First-principles data

With r²SCAN, we obtain for Se_P-doped InAlP2 (P-4m2) at 1.56% site fraction, 3.4×10²⁰ Se/cm³ (ordered-alloy model without spin-orbit coupling, periodic arrangement of neutral dopant atoms, undoped bulk r2SCAN cell dimensions) (remark: the same calculation in HSE06 missed its lab check) an optical effective mass along the c axis (undoped host, rigid bands, same electron concentration) of 0.318 m_e and a m_opt,⊥c (undoped host, RBA, matched electron concentration) of 0.517 m_e. Calculations on In-site-doped InGaZnO4 (R3m, Ta/(Ta + In) = 4 at.%, N_Ta = 4.9×10²⁰ cm⁻³) (host crystal with unmixed Ga and Zn layers at its undoped r2SCAN lattice constants, regularly spaced neutral dopants, without spin-orbit effects) with r²SCAN (remark: the same calculation in HSE06 missed its lab check) yield an optical effective mass along the c axis (undoped host, rigid bands, same electron concentration) of 0.424 m_e and a m_opt,⊥c (undoped host, RBA, matched electron concentration) of 0.411 m_e.